We ran r²SCAN+rVV10 on Hf0.25Zr0.75O2 in the tetragonal P42/nmc structure with Mg replacing 6.25% of the cations, charge-balanced by vacancies on 3.12% of the O sites (relaxed lattice parameters and positions (zero stress), one Zr23Hf7Mg2O62 SQS, no configurational averaging) and found that its effective coordination number of Mg is 5.0, its mean bond length around Mg is 2.065 Å, its effective coordination number of Zr is 6.7, its mean bond length around Zr is 2.151 Å, its effective coordination number of Hf is 6.6 and its mean bond length around Hf is 2.133 Å.
We ran r²SCAN on an O atom (bonded to 2 In and 2 Zn; 2.97 Å from the defect) at an O vacancy holding two H (charge 0; as two H on metals; the missing O was bonded to 1 In and 2 Zn; nearest metals Zn at 2.0 Å, In at 2.1 Å, Zn at 2.3 Å, In at 3.4 Å and In at 3.4 Å) in amorphous InZnO_x (In/Zn = 2/1) (remark: such values missed their lab check; a learned potential made the glass) and found that its ¹⁷O quadrupolar coupling constant C_Q is 3.75 MHz and its quadrupolar asymmetry is 0.64.